DFT results

rutile-type zirconia, (001) face, 4.9 Å thick film by HSE06@PBE → E_vac − E_VBM 5.90 eV
diamond-cubic Ge in Fd-3m by PET-OMAD-S (machine-learned potential) → modulus of rigidity (Hill average) 39.38 GPa, aggregate Young's modulus Y (VRH) 98.09 GPa, elastic stiffness c11 102.0 GPa, elastic stiffness c12 45.33 GPa, elastic stiffness c44 49.06 GPa, Poisson's ratio (Hill) 0.245; vs measured: shear modulus 54.8 GPa, Young's modulus 138 GPa, C11 129 GPa (cubic, single crystal, 298 K), C12 48 GPa (single crystal, 300 K), C44 66.8 GPa (diamond cubic, single crystal, 298 K, n-type, 45 ohm cm), Poisson's ratio 0.28
NiCoSi2 in P2_1, (100) face, 4.4 Å thick film by r2SCAN → density of states within about 0.2 eV of the Fermi energy 0.543 states/eV per atom
CdFe2O4 in I41/amd by PBEsol → largest on-site spin moment 3.650 Bohr magnetons
Sc2SeS2, atomically thin sheet by PBE (remark: doubtful) → EA 5.18 eV
Pb3S2Se in I4/mmm, (110) face, 9.0 Å thick film by LAK (remark: doubtful: it includes the strain energy of another functional's geometry) → surface energy σ 0.25 J/m2
AlGaP2 in P-4m2, (100) face, 17.5 Å thick film by PBEsol → EA 4.47 eV
PtInGa in F-43m, neutral Pt-on-In antisite, 24-atom cell by PBEsol → density of states within about 0.4 eV of the Fermi energy 0.352 states/eV per atom
GaSb, (110) film, about 11 Å thick, with Bi for the outermost Sb by SCAN → E_vac − E_VBM 4.31 eV
AuLiS in Fddd, V_Li^0 center, calculated in a cell of 24 atoms by PBEsol → calculated largest energy gap near the Fermi level 1.546 eV, calculated occupied-unoccupied gap 0.000 eV
WNbS4 in Pm, atomically thin sheet, 2-layer slab by r2SCAN → calculated bandgap 0.00 eV
KRbAs2F12 in P-1, Si_As center, 1 out of 4 by PET-OMat-S+D3(BJ) (machine-learned potential) → energy of substitution -2.64 eV
Y2BiO2 in I4/mmm by PBE → unit cell dimension a 3.888 Å, unit-cell edge length c 13.58 Å, ρ 6.779 g/cc, mean nearest-neighbor separation 2.503 Å, closest atom–atom distance 2.233 Å; vs measured: a = 3.873, c = 13.278 Å (ThCr2Si2 type, polycrystal, nominal O content x = 2.0, excess interstitial O, powder XRD Rietveld)
calcium disilicide, (11-20)-cut slab, approximately 8 Å thick, with Y on the outermost Ca sites by PBE → mean nearest-neighbor separation 2.609 Å, separation of the outermost nuclei along the surface normal 6.292 Å, nearest-neighbor distance between a substituted site and the rest of the film 3.022 Å
LaMnSi2 in Cmcm, Gd substituting for La, under -1% of biaxial strain in the (010) plane, 1 in 8 by PBEsol → unit cell dimension a 4.066 Å, unit-cell parameter b 17.57 Å, unit-cell edge length c 3.952 Å, average distance from the dopant site to its 14 nearest neighbors 3.136 Å, volume change per atom -0.569 %
cubic sodium bismuthide, Sb_Bi center, 1 out of 8 by PBEsol → unit cell dimension a 7.583 Å, average distance from the dopant site to its 8 nearest neighbors 3.250 Å, volume change per atom -0.653 %
V2CN in P4/mmm, (110) face, 4.1 Å thick film by LDA → density of states within about 0.2 eV of the Fermi energy 0.924 states/eV per atom
Fe2CoNi in Pmmm, (110) surface, 6.1 Å film by PBEsol → density of states within about 0.2 eV of the Fermi energy 1.119 states/eV per atom, degree of spin polarisation around EF -63.88 %, largest on-site spin moment 2.703 Bohr magnetons
HfSn3O8 in C222 by HSE06@PBE → calculated largest energy gap near the Fermi level 4.232 eV, calculated occupied-unoccupied gap 4.232 eV
Ni3Pt5CoFe3 in P2/m by EAM (force field) → modulus of rigidity (Hill average) 50.45 GPa, aggregate Young's modulus Y (VRH) 139.7 GPa
2H-CuGaO2 in P6_3/mmc, (10-10) face, 7.9 Å thick film by PBE → E_vac − E_VBM 5.02 eV
SrTiO3 in Pm, V substituting for Ti, 1 in 6 by PBEsol → total magnetic moment per cell 0.915 Bohr magnetons, largest on-site spin moment 0.482 Bohr magnetons
BaNbMnAs2 in I-4m2, (100) surface, 8.0 Å film by PBE → WF 3.68 eV
AlSc3N4 in C2/m, V_N^0 center (next to 1 Al and 5 Sc), 32 atoms per supercell, pure elements as reference by r2SCAN (remark: doubtful: it includes the strain energy of another functional's geometry) → defect formation energy 4.01 eV
Sn3ZrSe8 in P-3m1 by LDA → mean atomic volume 24.5 Å³/atom
alpha-quartz germanium dioxide by SevenNet-0 (machine-learned potential) → formation enthalpy -1.67 eV/atom; vs measured: formation enthalpy -552.3 kJ/mol (hexagonal, 298 K)
BiAl4Ni8Sb3 in Cm by optB88-vdW → density of states within about 0.4 eV of the Fermi energy 0.430 states/eV per atom, mixing energy relative to Ni2AlBi and Ni2AlSb in the Pmn21 structure 10.87 meV per atom
SnSi2Ge3 in Imm2 by PBE → bulk modulus 64 GPa
CdSiAs2, (11-20) film, about 8 Å thick (on the ordered crystal's own axes) by PW91 → EA 4.47 eV
Bi2Sb2Te5Se in Cm, (010) face, 8.6 Å thick film by r2SCAN (remark: doubtful: it includes the strain energy of another functional's geometry) → surface energy σ 0.26 J/m2
Sn3GeO4, atomically thin sheet by r2SCAN (remark: doubtful: it relaxed to a cell whose proportions differ from the given one's by over 8%) → E_vac − E_VBM 5.58 eV
BST50 in Pm, N_O center (site 4 of 4), 1 out of 18 by PBEsol → largest on-site spin moment 0.561 Bohr magnetons